Crystal	Symmetry	System	Method	Result
Fe$_{6}$GaGe	P4/mmm	-	DFT-PBEsol	lowest optical phonon at the zone centre (negative if imaginary) 151.3 cm⁻¹
GaBrI$_{2}$	P-1	at 2 GPa	r2SCAN+D3(BJ)	lowest optical phonon at the zone centre (negative if imaginary) 34.64 cm⁻¹
GaAl$_{2}$As$_{3}$	P3m1	+2% biaxial strain in the (10-10) plane, other dimensions held	DFT-HSE06	calculated band gap 1.69 eV
AgTlTe	Pnma	-	r2SCANh	calculated band gap 1.31 eV